Calculated properties

Q: What does r²SCAN+rVV10 give for a-Si$_{23.7}$Ti$_{7.1}$Al$_{3}$O$_{66.2}$ (remark: a learned potential made the glass)?
A: The Cahill–Pohl κ$_{min}$ at room temperature is 1.0 W m-1 K-1, the Cahill-Pohl lower limit to the thermal conductivity at high T is 1.2 W m-1 K-1, the longitudinal acoustic velocity is 5.63 km/s and the transverse sound speed c$_{T}$ is 3.37 km/s.

Task: estimate the r²SCAN+rVV10 result for amorphous arsenic-tellurium-selenium (5 at.% As, 58 at.% Te and 37 at.% Se) (remark: a learned potential made the glass; this method failed its lab check; its conductivities tend to be low).
Answer: 600 K thermal conductivity by the Allen-Feldman (AF) method 0.142 W m-1 K-1

Q: What does r2SCAN give for amorphous Mo64Nb36 (remark: a learned potential made the glass; this method failed its lab check)?
A: The thermal conductivity (electron + phonon) at 600 K is 15.3 W m-1 K-1.

Task: estimate the r²SCAN+rVV10 result for a-Sn$_{11.1}$Ge$_{10}$In$_{7.9}$Ga$_{6.8}$O$_{64.2}$ (remark: a learned potential made the glass).
Answer: average Ga Born effective charge Z* 3.03 e, average Ge Born effective charge Z* 3.54 e, average In Born effective charge Z* 3.38 e, average O Born effective charge Z* -1.98 e and average Sn Born effective charge Z* 4.02 e